DFT results

Q: What does HSE12s+SOC give for Ti3WPd2 in Cmmm (at 1.5 GPa)?
A: The theoretical band gap is 0.00 eV.